Calculated properties

NiSi in Pnma, vacancy-assisted rhodium migration, at a Ni lattice site with a paired Ni vacancy, cell axes ordered b < a < c by r2SCAN → Bader charge on Rh at the saddle point -1.05 e, Rh magnetic moment at the saddle point 0 μ_B, transition-state relaxation volume 1.5 Å3, minimum Rh-Si distance at the transition state 2.20 Å, minimum Rh-Ni distance at the transition state 2.63 Å